Simulation summary

Ca2Ni4SnAs3 (P-4m2) was studied in DFT (r2SCAN), where its ε2 at 3 eV excluding the intraband (Drude) term equals 8.1 and its ε2 at 5 eV excluding the intraband (Drude) term equals 7.3.